Compound; Space group; System; Functional; Remark; Volume [Å³/atom]
NiAu8; I4/mmm; -1% uniaxial strain along [100]; EAM (force field); -; 16
AgCrF5; Immm, No. 71; spins alternating (110) planes; PBEsol; -; 14
Ni5B2; Cmmm; spins ferromagnetic; HSE06; doubtful; 10
La2NiAlO6; R-3, No. 148; spins alternating (0001) planes; r²SCAN; -; 11
BaCaMnCoO5; I4/mmm, No. 139; +1% uniaxial strain along [001]; r²SCAN; -; 12
Rb2PdF3I; Amm2; -; PBEsol; -; 23
RuPdAs; F-43m, No. 216; -; PBEsol; -; 16
MgZn4S3Se2; R3m; -; HSE12; -; 22
LaCuSb2O7Cl; P4/mmm, No. 123; -; r²SCAN; -; 15
InAlS2; Ima2; -; rev-vdW-DF2; -; 24
MgAu2F12; P-4m2, No. 115; at 1.5 GPa; r2SCAN+D3(BJ); -; 14
Cu4AsN7; R3, No. 146; -; r²SCAN; -; 11
In2Ga2N3As; P3m1, No. 156; -1.6% uniaxial strain along [0001]; PET-OMAD-S (machine-learned potential); -; 16
Mn5Ni; Amm2; +1% uniaxial strain along [010]; SevenNet-0 (machine-learned potential); -; 11
ScNbN2; P-3m1, No. 164; -; PBEsol; -; 11
Ni7Ag4; C2/m; -; SevenNet-l3i5 (machine-learned potential); -; 14
In2B2NAs3; Amm2, No. 38; at 3 GPa; HSEsol; -; 16
Pb2MgZnSe4; Pmmm, No. 47; -; MACE-MPA-0 (machine-learned potential); -; 26
MnPt15; Pm-3m, No. 221; -; r²SCAN; -; 15
HfSn2ZrS8; C2/m, No. 12; -; rMS-RPBEl; -; 25
Bi2InS4Cl; C2/m, No. 12; -; r²SCAN; -; 24
Co3PtCu; R3m; at 7.5 GPa; SevenNet-0 (machine-learned potential); -; 12
CsK2TlCl4; P2/m, No. 10; +1.5% biaxial strain in the (010) plane; PET-OMat-S (machine-learned potential); -; 36
Sc2WMo; P4mm, No. 99; -; PBEsol; -; 19